Simulation summary

BeKAs (P63/mmc) was studied in r²SCAN+rVV10, where its ρ_calc equals 3.05 g/cm^3, its decomposition energy (negative if stable) equals 15 meV atom⁻¹ and its atomisation energy per atom equals 3.16 eV per atom.

TmCrO4Cl (C2/m) was studied in DFT-r2SCAN, where its ρ_calc equals 4.94 g/cm^3 and its decomposition energy (negative if stable) equals -32 meV atom⁻¹.

Within r²SCAN+rVV10, AlB (R3m) is found to have a ρ_calc of 2.83 g/cm^3, a decomposition energy (negative if stable) of 100 meV atom⁻¹, an atomisation energy per atom of 4.98 eV per atom and a DOS at the Fermi level of 0.17 per eV per atom.

Within DFT-r2SCAN, W3Sc2O12 (Ia-3d) is found to have a ρ_calc of 4.83 g/cm^3 and an atomisation energy per atom of 6.62 eV per atom. When W3Sc2O12 (Pbcn) is measured, the density is 4.49 g/cm³.

Within r²SCAN+rVV10, Al2GaTe3 (C2/m) is found to have a ρ_calc of 4.48 g/cm^3, a decomposition energy (negative if stable) of 2 meV atom⁻¹ and an atomisation energy per atom of 3.43 eV per atom.

BeOsMo (Ima2) was studied in DFT-r2SCAN, where its ρ_calc equals 13.35 g/cm^3, its decomposition energy (negative if stable) equals -39 meV atom⁻¹, its atomisation energy per atom equals 6.09 eV per atom and its DOS at the Fermi level equals 0.58 per eV per atom.

In4Mg19Ba6 (F-43m) was studied in BEEF-vdW, where its ρ_calc equals 3.32 g/cm^3 and its DOS at the Fermi level equals 0.46 per eV per atom.

Within DFT-r2SCAN, FeSrO4 (P21/c) is found to have a ρ_calc of 4.06 g/cm^3, a decomposition energy (negative if stable) of 42 meV atom⁻¹ and an atomisation energy per atom of 4.83 eV per atom.

In8As7NS32 (P-4) was studied in r²SCAN+rVV10, where its ρ_calc equals 3.47 g/cm^3, its decomposition energy (negative if stable) equals 157 meV atom⁻¹ and its atomisation energy per atom equals 3.27 eV per atom.

Within DFT-r2SCAN, scheelite VLuO4 is found to have a ρ_calc of 7.05 g/cm^3, a decomposition energy (negative if stable) of 20 meV atom⁻¹ and an atomisation energy per atom of 6.59 eV per atom. In experiments on VLuO4 (zircon type, I41/amd), the density is 6.23 g/cm³.

Within DFT-r2SCAN, CuRbS2 (Cmcm) is found to have a ρ_calc of 2.76 g/cm^3, a decomposition energy (negative if stable) of 63 meV atom⁻¹ and an atomisation energy per atom of 3.32 eV per atom.

MgB2N2 (R-3m) was studied in r²SCAN+rVV10, where its ρ_calc equals 3.41 g/cm^3, its decomposition energy (negative if stable) equals 377 meV atom⁻¹ and its atomisation energy per atom equals 5.55 eV per atom.